DFT results

1. Ca2Ta2O7(110) (Fd-3m) covered by IrO2(100) (P4_2/mnm): r2SCAN+rVV10 shortest nearest-neighbor distance across the interface 2.00 Å, dipole potential step across the interface 1.05 eV
2. InF3(01-12) (R-3c) covered by InTe(111) (Fm-3m): r2SCAN+rVV10 shortest nearest-neighbor distance across the interface 2.21 Å, dipole potential step across the interface -0.851 eV
3. P63/mmc Ti2GaN(10-10) on P63mc AlN(10-10): r2SCAN+rVV10 shortest nearest-neighbor distance across the interface 1.98 Å, dipole potential step across the interface 0.206 eV
4. Cu2MgSiSe4(010) (Pmn2_1) covered by Ti(0001) (P6_3/mmc): r2SCAN+rVV10 shortest nearest-neighbor distance across the interface 2.47 Å, dipole potential step across the interface -0.0217 eV